Computed values

When a surface Cu atom (bonded to 9 Cu, and to C of the adsorbate; 0.1 Å above the adsorbate-free surface's top heavy atom; Cu-Cu 2.52 to 2.56 Å, Cu-adsorbate C 1.84 Å) beside reacted Cr(CO)6 (split into C5CrO5 (on Cu) and CO (on Cu)) on clean (111) surface of copper (adsorbate coverage of 1.14 per nm²) is calculated with r2SCAN ΔSCF on r2SCAN+rVV10 geometries (remark: its lab check passed, but had no case like this; other products may be lower), the core-level Cu 2p3/2 binding energy (from the Fermi level, calibrated to one measured line) is 933.44 eV, the core-level Cu 2p3/2 binding-energy shift (relative to the substrate's own line) is 0.64 eV, the initial-state part of the Cu 2p3/2 shift (relative to the substrate's own line) is 0.99 eV and the final-state (screening) part of the Cu 2p3/2 shift (relative to the substrate's own line) is -0.35 eV.